compound  symmetry  system  functional  remark  binding energy (positive for attraction) [eV]
Cu (copper)  Fm-3m, No. 225  B-O interstitial pair, 108-site supercell, 4.26 Å apart, sharing no host neighbours, B beside 6 Cu, O beside 6 Cu  r²SCAN  not checked against measurements; the lone B has another site of nearly the same energy; may not be converged with the k-mesh  0.045